1. monoclinic Ge₂Te₅Zn₃ in Cm, No. 8: r²SCAN with independent particles and HSE06's gap, where absorption reaches 1 per μm (remark: by direct transitions alone, 0.02 eV above the indirect gap) absorption onset (α = 1 μm⁻¹) 1.32 eV
2. tetragonal F₄HoNa in I4₁/a, No. 88, gap: HSE06, wavelength: 589, thickness: 500: r²SCAN with independent particles and HSE06's gap, where absorption reaches 1 per μm (remark: 0.42 eV above the gap) absorption onset (α = 1 μm⁻¹) 9.76 eV
3. triclinic Al₃GaTe₆ in P1, No. 1: r²SCAN+rVV10 with independent particles and HSE06's gap, where absorption reaches 1 per μm (remark: by direct transitions alone, 0.32 eV above the indirect gap) absorption onset (α = 1 μm⁻¹) 1.62 eV
4. orthorhombic As₈Cs₈NaYZr₃ in P222, No. 16: an independent-particle absorption spectrum (r²SCAN, shifted to HSE06's gap) absorption onset (α = 1 μm⁻¹) 1.26 eV, Δn(ω→0) in the IPA 0.561, polarization-dependent absorption edge shift 0.64 eV, independent-particle refractive index in the long-wavelength limit 2.54, electronic contribution to the relative permittivity at the independent-particle level 6.43, maximum theoretical power conversion efficiency (PCE) of a solar absorber layer 100 nm thick 24.2 %
5. 3C-CSi, gap: HSE06, wavelength: 589, thickness: 500: r²SCAN with independent particles and HSE06's gap, where absorption reaches 1 per μm (remark: by direct transitions alone, 3.50 eV above the indirect gap) absorption onset (α = 1 μm⁻¹) 5.73 eV
6. orthorhombic LiS₄VW in Pmma, No. 51, gap: G0W0, wavelength: 589, thickness: 30: r²SCAN+rVV10 with independent particles and G0W0's gap, where absorption reaches 1 per μm (remark: by direct transitions alone, 0.41 eV above the indirect gap) absorption onset (α = 1 μm⁻¹) 1.53 eV
7. orthorhombic Li₂S₃SeV₂ in Pmc2₁, No. 26: r²SCAN+rVV10 with independent particles and HSE06's gap, where absorption reaches 1 per μm (remark: by direct transitions alone, 0.03 eV above the indirect gap) absorption onset (α = 1 μm⁻¹) 1.44 eV
8. α-Hg₂MoO₄: r²SCAN with independent particles and HSE06's gap, where absorption reaches 1 per μm (remark: by direct transitions alone, 0.12 eV above the indirect gap) absorption onset (α = 1 μm⁻¹) 2.78 eV
9. orthorhombic IrS₂SeY in Pnma, No. 62, gap: HSE06, wavelength: 800, thickness: 500: r²SCAN with independent particles and HSE06's gap, where absorption reaches 1 per μm (remark: by direct transitions alone, 0.19 eV above the indirect gap) absorption onset (α = 1 μm⁻¹) 2.01 eV
10. monoclinic Ba₁₃GeO₁₄ in P2₁/m, No. 11, gap: HSE06, wavelength: 589, thickness: 500: r²SCAN with independent particles and HSE06's gap, where absorption reaches 1 per μm (remark: 0.39 eV above the gap) absorption onset (α = 1 μm⁻¹) 1.50 eV
11. orthorhombic Fe₂O₄Sr in Pnma, No. 62, gap: HSE06, wavelength: 193, thickness: 500: r²SCAN+U with independent particles and HSE06's gap, where absorption reaches 1 per μm (remark: 0.33 eV above the gap) absorption onset (α = 1 μm⁻¹) 3.20 eV
12. trigonal IInTe in P3m1, No. 156: r²SCAN+rVV10 with independent particles and HSE06's gap, where absorption reaches 1 per μm absorption onset (α = 1 μm⁻¹) 1.90 eV
13. orthorhombic Fe₄O₅ in Cmcm, No. 63: r²SCAN+U with independent particles and r²SCAN+U's gap, where absorption reaches 1 per μm absorption onset (α = 1 μm⁻¹) 1.29 eV
14. rhombohedral As₁₀O₁₂S₁₂ in R-3m, No. 166, gap: HSE06, wavelength: 589, thickness: 500: r²SCAN with independent particles and HSE06's gap, where absorption reaches 1 per μm (remark: 0.61 eV above the gap) absorption onset (α = 1 μm⁻¹) 3.54 eV
15. tetragonal AlGaSb₂ in I-42d, No. 122: r²SCAN+rVV10 with independent particles and G0W0's gap, where absorption reaches 1 per μm (remark: by direct transitions alone, 0.18 eV above the indirect gap) absorption onset (α = 1 μm⁻¹) 1.74 eV
16. AlSb: r²SCAN with independent particles and HSE06's gap, where absorption reaches 1 per μm (remark: by direct transitions alone, 0.98 eV above the indirect gap) absorption onset (α = 1 μm⁻¹) 2.69 eV
17. triclinic Al₂Ca₃F₂O₁₃Si₃Ti in P-1, No. 2: r²SCAN with independent particles and HSE06's gap, where absorption reaches 1 per μm absorption onset (α = 1 μm⁻¹) 4.98 eV
18. triclinic N₂Na₂O₃ in P-1, No. 2, gap: HSE06, wavelength: 589, thickness: 500: r²SCAN+rVV10 with independent particles and HSE06's gap, where absorption reaches 1 per μm (remark: by direct transitions alone, 0.03 eV above the indirect gap) absorption onset (α = 1 μm⁻¹) 4.24 eV
19. trigonal CuSSbTe in P3m1, No. 156: r²SCAN with independent particles and HSE06's gap, where absorption reaches 1 per μm (remark: by direct transitions alone, 0.14 eV above the indirect gap) absorption onset (α = 1 μm⁻¹) 1.38 eV
20. rhombohedral AgS₃U in R3c, No. 161: r²SCAN with independent particles and HSE06's gap, where absorption reaches 1 per μm absorption onset (α = 1 μm⁻¹) 1.24 eV
21. tetragonal BaIn₄Te₇ in P4/mbm, No. 127: an independent-particle absorption spectrum (r²SCAN+rVV10, shifted to HSE06's gap) (remark: by direct transitions alone, 0.69 eV above the indirect gap) absorption onset (α = 1 μm⁻¹) 1.18 eV
22. Bi12TiO20 in I23: r²SCAN with independent particles and HSE06's gap, where absorption reaches 1 per μm (remark: by direct transitions alone, 0.40 eV above the indirect gap) absorption onset (α = 1 μm⁻¹) 4.04 eV
23. rhombohedral AlInTe₂ in R3m, No. 160: r²SCAN+rVV10 with independent particles and HSE06's gap, where absorption reaches 1 per μm (remark: by direct transitions alone, 0.99 eV above the indirect gap) absorption onset (α = 1 μm⁻¹) 2.24 eV
24. monoclinic Mg₃P₈Te₃ in P2₁/m, No. 11: r²SCAN+rVV10 with independent particles and HSE06's gap, where absorption reaches 1 per μm absorption onset (α = 1 μm⁻¹) 1.47 eV